Computed values

U5ON3 (space group P21/m), species: Zr, start: crystal; DFT (r2SCAN); mass that the first step takes up as Zr 11.0 %